First-principles data

Compound & Symmetry & System & Functional & Volume [Å³/atom] \\
\hline
AuC$_2$Nb$_4$Zn & No. 187 & - & DFT (r2SCAN) & 15 \\
Br$_5$InK$_2$ & No. 5 & - & DFT (r2SCAN) & 40 \\
HgO$_5$Zn$_4$ & No. 87 & - & mBEEF & 11 \\
Sr2PtAl & R3m & -1% uniaxial strain along [11-20] & MACE-MPA-0 (machine-learned potential) & 34 \\